Simulation summary

According to LAK on r²SCAN geometries, heavily doped InGaZnO₄ (R3m) in which 3.1×10²¹ lutetium atoms per cm³ replace 25% of the gallium atoms (crystal with Ga and Zn in separate layers, periodic array of neutral dopants, at the undoped r2SCAN lattice, no spin-orbit coupling) (remark: not checked against measurements) has a host-band free-carrier count per dopant of 0.00.

At the PBEsol ΔSCF on r²SCAN+rVV10 geometries level, a surface Al atom (bonded to 6 Ru and 2 Al, and to O of the adsorbate; 0.1 Å above the adsorbate-free surface's top heavy atom) beside intact adsorbed Ti(OMe)4 on clean RuAl(110) (coverage 1.00 per nm²) (remark: its lab check passed, but had no case like this; its calibration, in a metal, may not carry over) shows an Al 2p3/2 BE (vs. EF, one-point calibration to experiment) of 72.28 eV.

According to RPBE, an O vacancy near the interface of orthorhombic Hf0.5Zr0.5O2(100) on amorphous SiO2 (5.0 Å into the amorphous SiO2 from interface 1, total charge 0, reaction: Si-Si + H2 → Si-H + H-Si) (remark: one path at one site in one model; may include a change elsewhere in the stack; not checked against measurements) has an EIS − E(site⁰) − E(H₂, gas) of 0.17 eV, a relative energy of the transition state (zero: separated neutral site and H₂ gas molecule) of 2.28 eV and an energy of the reaction-path end point relative to the neutral site and H₂ at infinite separation of -0.50 eV.

At the HSE06 level, complex of one oxygen vacancy and 2 chlorine atoms near the a-HfO₂/a-In₂O₃ interface (0.6 Å into the amorphous In2O3 from interface 1) (remark: one site in one model; includes a wider rearrangement of the stack; not checked against measurements) shows a binding energy of 2 Cl relative to free atoms (positive = bound), in charge state +1 before and after of 3.04 eV and a binding energy of 2 Cl relative to free atoms (positive = bound), in charge state 0 before and after of 3.89 eV.

According to scalar-relativistic MP2, a neutral Nb atom interacting with a neutral I atom in vacuum (lowest electronic state found, relative to the separate atoms) (remark: not checked against measurements) has a potential energy of interaction with the atoms 0.8 Å apart of 626.9 eV, a potential energy of interaction with the atoms 0.9 Å apart of 399.0 eV, a potential energy of interaction with the atoms 1 Å apart of 264.3 eV, a potential energy of interaction with the atoms 1.1 Å apart of 177.8 eV, a potential energy of interaction with the atoms 1.2 Å apart of 119.9 eV and a potential energy of interaction with the atoms 1.3 Å apart of 81.41 eV.

At the HSE06 on r²SCAN geometries level, an O atom (bonded to 1 In and 2 Ga; 2.79 Å from the defect) at interstitial H (charge +1; as a hydroxyl; nearest metals Zn at 2.3 Å, Ga at 2.4 Å, Ga at 2.7 Å, Zn at 2.9 Å and Zn at 3.1 Å) in amorphous 1:1:2 indium-gallium-zinc oxide (remark: such values missed their lab check; a learned potential made the glass; includes a lasting rearrangement of the glass) shows a ¹⁷O quadrupolar coupling constant C_Q of 5.61 MHz.

According to r²SCAN+rVV10//rev-vdW-DF2, breakdown of Al(C₂H₅)₃Cl already adsorbed on Al/Co-terminated CoAl(110) into Al(C₂H₅)₂Cl* and C₂H₅* (remark: the same calculation in rev-vdW-DF2 missed its lab check; close to its periodic image, so may depend on the cell's size; the barrier may be too low, as DFT didn't follow the whole path; the slab's lower magnetic state isn't used) has an energy barrier for the surface reaction from the adsorbed initial state of 0.10 eV.

According to rev-vdW-DF2, the reaction SiH2CH3* → CH3* + SiH2* on Si-terminated C49-TiSi2(021) (axes a < c < b) (remark: this method missed its lab check) has an energy barrier for the surface reaction from the adsorbed initial state of 1.37 eV.

At the LC-ωPBE-D3(BJ)/SMD//B3LYP-D4 level, hydrolysis of the Si–N bond in the silicon nitride cluster model Si(OH)₃-N(SiH₃)₂ by water in aqueous solution (3 further explicit waters, in pure water, associative path) (remark: this method missed its lab check; the change with temperature is unreliable; ωB97M-V's Si-N barriers are far below those from measured etch rates) shows a lg(k/s⁻¹) per bond from Eyring theory in pure H2O at 80 °C of -3.3 and a lg(k/s⁻¹) per bond from Eyring theory in pure H2O at 160 °C of -2.3.

According to PBEsol, antipolar orthorhombic (Pbca) HfO2 with Lu on 12.5% of the cation sites and compensating vacancies on 3.12% of the O sites (stress-free, one quasi-random Hf28Lu4O62 cell) (remark: not checked against measurements) has an energy relative to the polar orthorhombic Pca2_1 phase of -3.9 meV per formula unit.

At the B2GP-PLYP-D3(BJ)//ωB97X-D3(BJ) level, the gas-phase ion-pair formation e⁻ + GeMeCl3 → GeMeCl2⁺ + Cl⁻ + e⁻ (remark: not checked against measurements) shows a thermochemical threshold at 0 K of 8.13 eV.

According to HSE06 ΔSCF, an N atom (bonded to 1 H at 1.03 Å and 3 Si at 1.78 to 1.84 Å; bonded to the added H; 4.0 Å into the amorphous Si4O5N2 from the interface) at interstitial H (charge +1; 4.9 Å into the amorphous Si4O5N2 from the interface) in a stack of Si₄O₅N₂ on (001) silicon (remark: atoms' shifts narrowly missed their lab check; one small model of the interface) has a N 1s BE shift (reference: mean peak position inside the amorphous Si₄O₅N₂, defect absent) of 3.30 eV.

At the rev-vdW-DF2 level, Al(C₂H₅)Cl₂ on the Al/Ir-terminated (110) surface of IrAl (remark: this method missed its lab check) shows an adsorption energy, with more negative values meaning stronger binding of -2.04 eV and a ΔEf [Al(s), CH₄(g), HCl(g), H₂(g) reference] of -2.80 eV.

According to optB88-vdW//rev-vdW-DF2, breakdown of Ti(NH)Br₄ already adsorbed on N/Ti-terminated TiN(100) into TiBr₄* and NH* (remark: the same calculation in rev-vdW-DF2 missed its lab check) has an energy barrier for the surface reaction from the adsorbed initial state of 2.13 eV.

At the optB88-vdW//r²SCAN+rVV10 level, the reaction O-H* + HfCp(OMe)3 → O-Hf(C5H5)(OMe)2* + MeOH (HfCp(OMe)3 = (cyclopentadienyl)trimethoxohafnium) on hydroxylated monoclinic ZrO2(-111), with 4.5 bridging OH per nm² (1.33 nm² cell) (remark: r2SCAN+rVV10 missed its lab check on barriers; a lower path may exist; includes a rearrangement of the surface) shows an activation barrier relative to the adsorbed state of 1.05 eV.

According to HSE06, the Ruᵢ defect in wurtzite indium mononitride (with the pure elements as reservoirs) (remark: an unsure finite-size correction; a lower state may be missing; a hybrid suits this metal reservoir poorly; not checked against measurements) has a defect formation energy at mid-gap of 2.71 eV, an equilibrium charge state for a mid-gap Fermi level of 3 e, a defect formation energy ΔHD,q (q = +3, EF = EV) of 1.69 eV and a defect formation energy ΔHD,q (q = +2, EF = EV) of 2.05 eV.

At the ωB97M-V//ωB97X-D3(BJ) level, the gas-phase ion-pair formation e⁻ + AlMe(NMe2)2 → AlMe(NMe2)⁺ + NMe2⁻ + e⁻ (remark: not checked against measurements) shows a thermochemical threshold at 0 K of 9.65 eV.

According to r²SCAN + T-matrix and Boltzmann transport, C on Al's site in zinc-blende AlAs (F-43m) (charge +1, no free-carrier scattering, 1e20 defects/cm³) (remark: this method missed its lab check on dopants that give free carriers; the defect's scattering is probably a little low) has a κph at T = 200 K of 71.9 W/m-K, a κph at T = 400 K of 38.6 W/m-K and a κph at T = 600 K of 26.8 W/m-K.

According to transition-state theory on rev-vdW-DF2//r²SCAN+rVV10, the reaction O-H* + Hf(NMe2)4 → O-Hf(NMe2)3* + HNMe2 (Hf(NMe2)4 = tetrakis(dimethylamido)hafnium) at a full inhibitor layer of dichlorodimethylsilane (bound by SiMe2Cl2 + H* → SiC2H6Cl* + HCl; 2.8 per nm²) on amorphous SiO₂ film surface with an areal OH density of 4.1/nm² (1.45 nm² cell, gas at 10 Pa) (remark: not checked against measurements; from a constrained structure, not a true saddle; one patch of a glass that a learned potential made; the slab has a lower form; with estimated vibrations) has an Arrhenius activation energy for reaction from the adsorbed state (250 °C) of 0.29 eV, a log10 of the rate constant from the adsorbed state in s⁻¹ at 250 °C of 7.1, a common logarithm of the rate coefficient for the reverse process (per second) at 250 °C of 7.2 and a log10 of the probability of reaction per gas-surface collision at 250 °C of -7.2.

According to PBEsol + non-self-consistent spin-orbit coupling on rescaled r²SCAN geometries, a freestanding 1.35 nm (110) film of elemental rhodium (Fm3̄m, #225) (10 atomic layers, 300 K, current along [001]) (remark: not checked against measurements; functionals differ widely on its moments) has a ballistic-limit G/W of 22.6 G₀/nm, a ballistic Landauer conductance per cross-sectional area G/A of 1.31 ×10¹⁵ S/m², a ballistic conductance per area normalized to the bulk value of 0.558 and a CRTA conductivity divided by the bulk value at identical τ of 0.316.

According to LAK on r²SCAN geometries, an O atom (bonded to 3 In and 1 Ga; 3.04 Å from the defect) at interstitial H (charge +1; as a hydroxyl; nearest metals In at 2.5 Å, In at 2.6 Å, In at 2.8 Å, In at 2.9 Å and In at 2.9 Å) in a-In-Ga-O (cation ratio In:Ga = 3:1) (remark: such values missed their lab check; a learned potential made the glass) has a ¹⁷O quadrupolar coupling constant C_Q of 2.26 MHz.

At the PBEsol on r²SCAN+rVV10 geometries level, an anatase cell of 16 TiO₂ units with strontium replacing 1 of the titanium atoms and 2 H in the interstices (lowest arrangement found, stress-free, space group C2, the ideal anatase cell's axes a ≤ b) (remark: not checked against measurements) shows a mean Born dynamical charge of oxygen in the a direction of -3.03 e, a mean Born charge of oxygen in the b direction of -3.03 e, a mean cc component of the Born effective charge tensor of O of -2.70 e, a mean Born dynamical charge of hydrogen in the a direction of 0.54 e, a mean Born charge of hydrogen in the b direction of 0.54 e and a mean cc component of the Born effective charge tensor of H of 0.37 e.

At the scalar-relativistic CCSD(T) level, a neutral Mn atom interacting with a neutral Pt atom in vacuum (lowest electronic state found, spin-unrestricted) (remark: unlike r2SCAN's) shows a N↑ − N↓ at 1.4 Å separation of 1.

According to r²SCAN+rVV10, a ferroelectric Pca2_1 Hf₀.₅Zr₀.₅O₂(111) film sandwiched between Ru(0001) electrodes under short-circuit conditions (6 cation planes thick, ordered alloy, hcp Ru strained to fit the film, abrupt single-domain model, polarization counted from cubic fluorite, with 1 O removed for each outermost cation at its top interface, polarized toward the top interface) (remark: not checked against measurements) has a through-thickness electric field in the film (positive along P, negative against it) of -2.0 MV/cm.

According to CCSD(T)//ωB97X-D3(BJ), the gas-phase silylation GeCl4 + SiHCl3 → GeCl3SiCl3 + HCl (remark: not checked against measurements; its basis overbinds saddles with such heavy atoms, so the barrier is probably too low) has an enthalpy of activation at 298 K (singlet pathway, from separated reactants) of 275.8 kJ/mol.

At the DD-r²SCAN level, the Os_Hf defect in monoclinic hafnium(IV) oxide (net spin 2 μB at charge +2 and 3 μB at charge +1) (remark: a lower electronic state was found; the carrier changes its orbital on the way; the host also self-traps holes; such barriers missed their lab check, and real ones can be far lower) shows a Marcus activation energy for hole capture by the defect in charge state +1 of 0.00 eV.

At the r2SCAN level, Cu₅Sn₂Te₇ (C2, #5) (r2SCAN structure, axes b < c < a) (remark: without dispersion, so weakly bound layers or chains may lie too far apart) shows a ρλ (constant λ, from direction-averaged σ) of 43.6 ×10⁻¹⁶ Ω m².

At the rev-vdW-DF2 level, a 6-atom Cu cluster on bare Si0.5Ge0.5(100), with buckled dimers (p(2×2)) (lowest form found, unreacted with the surface) (remark: the same calculation in r2SCAN+rVV10 missed its lab check; an atom lies within the surface; a cluster reacted with the surface in this method) shows a binding energy per atom relative to isolated adatoms (positive = bound) of 0.60 eV, an E/atom above the bulk metal of 0.54 eV, a cluster binding energy per atom with respect to atoms in vacuum (> 0 if bound) of 3.06 eV, a splitting energy into 4-atom + 2-atom adsorbed clusters of 0.43 eV and a splitting energy into 3-atom + 3-atom adsorbed clusters of 0.74 eV.

At the LC-ωPBE-D3(BJ)/SMD//B3LYP-D4 level, the aqueous cleavage of the Ga-N bond of [Ga(OH)3-NH2]⁻ (a cluster model of GaN in an alkali) by water (3 further explicit waters, in pure water, hydrolysis) (remark: this method missed its lab check; includes the metal's uptake of water; the metal may hold too few waters) shows a reactant-complex free energy at 25 °C, referenced to the free reactants of -29.8 kJ/mol, a ΔG(separated reactants → TS) at 25 °C for Ga–N rupture of -25.3 kJ/mol and a ΔG of the product complex vs. separated reactants (25 °C) of -38.9 kJ/mol.

At the HSE06 level, missing O atom with N added, near the boundary of amorphous Al₂O₃ on amorphous InGaZn₄O₇ (2.2 Å into the amorphous InGaZn4O7 from interface 1) (remark: one site in one model; this method missed its lab check) shows an a_iso (14N, atom with the most spin, q = +3) of 16.3 MHz.

According to r2SCAN, the Snᵢ defect in diamond-cubic germanium (Fd3̄m, #227) (in the lowest form on its migration path) (remark: a rival form or path lies close; this method missed its lab check) has a lowest principal value of the elastic dipole tensor for q = +2, EF = E_VBM (positive = expansive) of 15.1 eV, a second-largest principal value of the elastic dipole tensor Pij at q = +2 with the Fermi level at the valence band edge (positive sign for expansion) of 16.1 eV and a most positive principal value of the elastic dipole tensor for charge state +2, Fermi level pinned at the VBM (positive for an expansive defect) of 16.4 eV.

According to optB88-vdW//rev-vdW-DF2, H2 adsorbed on Si-terminated MnP-type RhSi(011) (axes b < a < c) (remark: the same calculation in rev-vdW-DF2 missed its lab check on binding energies) has a harmonic Gibbs free energy of adsorption at 10 Pa and 200 °C of 0.64 eV, a harmonic Gibbs free energy of adsorption at 10 Pa and 300 °C of 0.77 eV and a harmonic Gibbs free energy of adsorption at 10 Pa and 400 °C of 0.91 eV.